{"formula": "PtCo2Rh3Al6", "sg": "Cmmm, orthorhombic", "xc": "PET-OMat-S (machine-learned potential)", "formation energy [eV/atom]": -0.9}
{"formula": "Hf3Co6B3SiGe2", "sg": "Fmm2", "xc": "r2SCAN+rVV10", "formation energy [eV/atom]": -0.5}
{"formula": "BaSr2CrF8", "sg": "P-1, triclinic", "xc": "DFT-PBEsol", "formation energy [eV/atom]": -3.4}
{"formula": "LiRuO3", "sg": "P21/m", "xc": "DFT (LDA)", "remark": "doubtful: it includes the strain energy of another functional's geometry", "formation energy [eV/atom]": -1.6}